Calculated properties

## ring-opening reaction of cyclo[C(C)CCC(C)CHCH]* to adsorbed CCCHCHC(C)CC over Ru(101̄5)
RPBE//rev-vdW-DF2 results
activation energy from the adsorbed reactant: 1.05 eV

## CH₃CHCHCH₂* → CH₂CHCHCH₂* + H* on Rh(211)
r2SCAN+rVV10//rev-vdW-DF2 results
remark: the same calculation in rev-vdW-DF2 missed its lab check; the slab's lower magnetic state isn't used
activation energy from the adsorbed reactant: 0.19 eV

## Ir(PF₃)₃(ads) → Ir(PF₃)₂(ads) + PF₃(ads) on mixed-terminated (Al/Ir) IrAl(110)
r2SCAN+rVV10//rev-vdW-DF2 results
remark: the same calculation in rev-vdW-DF2 missed its lab check; a lower path, on which other bonds change too, may exist
activation energy from the adsorbed reactant: 1.03 eV

## the reaction CH2CO* → CH2* + CO* on Si-terminated MnP-type RhSi(011) (axes b < a < c)
rev-vdW-DF2 results
remark: this method missed its lab check
activation energy from the adsorbed reactant: 0.93 eV
transition-state energy relative to the gas-phase reactant: -0.77 eV

## reaction CHOH* → CH* + OH* on Ir(111) precovered with 7.8 CH per nm², 1.03 nm² of surface per periodic cell
optB88-vdW//rev-vdW-DF2 results
remark: the same calculation in rev-vdW-DF2 missed its lab check on clean surfaces' barriers
activation energy from the adsorbed reactant: 0.77 eV
E_a,rev (from separately adsorbed products): 0.72 eV
ΔE_a,app (covered − clean), with gas-phase reference states: 0.52 eV

## CH₃CH₂CH* → CH₃CH₂C* + H* on Mo(321)
r2SCAN+rVV10//rev-vdW-DF2 results
remark: the same calculation in rev-vdW-DF2 missed its lab check
activation energy from the adsorbed reactant: 0.30 eV

## the reaction SiF3I* → SiF2I* + F* on Si-terminated C49-TiSi2(021) (axes a < c < b)
optB88-vdW//rev-vdW-DF2 results
remark: the same calculation in rev-vdW-DF2 missed its lab check; the path may rise further; only an estimate, as no saddle converged
activation energy from the adsorbed reactant: 0.30 eV
transition-state energy relative to the gas-phase reactant: -0.10 eV

## elementary step CH₃N(CH₃)CH₂CH₂NCH₃* → CH₃N(CH₃)CH₂CHNCH₃* + H* at the Ni/Si-terminated (111) surface of NiSi
RPBE//rev-vdW-DF2 results
activation energy from the adsorbed reactant: 1.29 eV

## reaction Al(CH3CH(CH2)CH3)I* → AlI* + CH3CH(CH2)CH3* on Al-terminated θ-CuAl2(001)
r2SCAN+rVV10//rev-vdW-DF2 results
remark: the same calculation in rev-vdW-DF2 missed its lab check
activation energy from the adsorbed reactant: 0.68 eV

## conversion of adsorbed Mo(NH₃)F₄ to adsorbed Mo(NH₂)(HF)F₃ on Mo/N-terminated β-Mo₂N(001)
optB88-vdW//rev-vdW-DF2 results
remark: the same calculation in rev-vdW-DF2 missed its lab check
activation energy from the adsorbed reactant: 1.15 eV

## elementary step *Al(acac)Cl → *Al(acac) + *Cl on the Al/Rh termination of RhAl(110), acac: acetylacetonate
r2SCAN+rVV10//rev-vdW-DF2 results
remark: the same calculation in rev-vdW-DF2 missed its lab check
activation energy from the adsorbed reactant: 0.52 eV

## CH₃C(CH)NCHCHNC(CH)CH₃(ads) → CH₃C(CH)NCHCHN(ads) + CH₃CCH(ads) on mixed-terminated (Al/Ni) NiAl(110)
r2SCAN+rVV10//rev-vdW-DF2 results
remark: the same calculation in rev-vdW-DF2 missed its lab check
activation energy from the adsorbed reactant: 1.22 eV